Simulation summary

An isolated sheet of bismuth sulfide (Bi2S3) (in the unit cell of Bi2Se3) was studied in hybrid DFT (HSE06), where its VBM depth below vacuum equals 7.02 eV.
GaB2N3 in Imm2, no. 44 was studied in DFT (PBEsol), where its polycrystalline transverse sound velocity equals 6.773 km s⁻¹ and its θD from elastic constants equals 1142 K.